Co₂IrPtSi₄ in Pm, monoclinic; PET-OMat-S (machine-learned potential); formation energy from the elements: -0.6 eV atom⁻¹
BaAl2ZrO6 in P4/mmm; rSCAN (remark: doubtful: it includes the strain energy of another functional's geometry); formation energy from the elements: -3.2 eV atom⁻¹